Computed values

A W atom (in C5O5W; bonded to 5 C, and to Al and Ni of the surface) of reacted W(CO)6 (split into C5O5W (on Al and Ni) and CO (on Ni)) on bare, unpassivated (110) NiAl (adsorbed at a surface density of 1.08 × 10¹⁴ per cm²) was studied in r2SCAN on r2SCAN+rVV10 geometries (remark: other products may be lower), where its W Bader charge (ground state) equals 1.25 e, its net Bader charge of the core-ionized tungsten atom, core-hole charge included equals 0.87 e and its Bader electron gain ΔN of the adsorbate in response to core ionization (overestimates the transferred charge) equals 0.96.